orthorhombic BaSr2MoN4 [Pmn21, No. 31] | DFT-r2SCAN (remark: signs depend on the cell's orientation) | e15: 0.26 C/m² | e24: 0.29 C/m² | e31: 0.59 C/m² | e32: 0.47 C/m² | e33: -0.89 C/m²
orthorhombic BiMoO4 [Pnc2, No. 30] | r2SCAN+U and HSE06 (remark: signs depend on the cell's orientation) | e15: 2.65 C/m² | e24: 2.75 C/m² | e31: 2.14 C/m² | e32: 2.62 C/m² | e33: 3.02 C/m²
chalcopyrite-ordered GaSb0.5As0.5 | r2SCAN+rVV10 and r2SCAN (remark: signs depend on the cell's orientation) | e14: 0.23 C/m² | e36: 0.23 C/m²
monoclinic BaCrSeO6 [C2, No. 5] | r2SCAN and HSE06 (remark: signs depend on the cell's orientation) | e14: 0.09 C/m² | e16: 0.58 C/m² | e21: 0.09 C/m² | e22: 0.31 C/m² | e23: 0.18 C/m² | e25: -0.05 C/m²
monoclinic Ba2GeS5 [Cm, No. 8] | r2SCAN+rVV10 and r2SCAN (remark: signs depend on the cell's orientation) | e31: -0.26 C/m² | e32: -0.06 C/m² | e33: 0.47 C/m² | e35: 0.16 C/m²
Mo2Se3S [P-6m2] | r2SCAN+rVV10 and r2SCAN (remark: signs depend on the cell's orientation) | e22: 0.00 C/m²
Ba3Ga3TaSi2O14 [P321] | DFT-r2SCAN (remark: signs depend on the cell's orientation) | e11: -0.47 C/m² | e14: -0.02 C/m²
IrSi3P2 [P1] | DFT-r2SCAN (remark: signs depend on the cell's orientation) | e31: -0.04 C/m² | e32: -0.01 C/m² | e33: -0.09 C/m² | e34: 0.00 C/m² | e35: -0.06 C/m² | e36: -0.02 C/m²
GaAlO3 [R32] | DFT-r2SCAN (remark: signs depend on the cell's orientation) | e11: -0.26 C/m² | e14: 0.00 C/m²
Sr5CaAl2O8F2 [Fmm2] | DFT-r2SCAN (remark: signs depend on the cell's orientation) | e15: -0.10 C/m² | e24: -0.20 C/m² | e31: -0.03 C/m² | e32: -0.25 C/m² | e33: 0.34 C/m²
wurtzite-stannite copper zinc germanium sulfide | DFT-r2SCAN (remark: signs depend on the cell's orientation) | e15: -0.04 C/m² | e24: -0.03 C/m² | e31: -0.08 C/m² | e32: -0.12 C/m² | e33: 0.15 C/m²
Hf2ZrGeO8 [I-42m] | DFT-r2SCAN (remark: signs depend on the cell's orientation) | e14: 2.85 C/m² | e36: 0.79 C/m²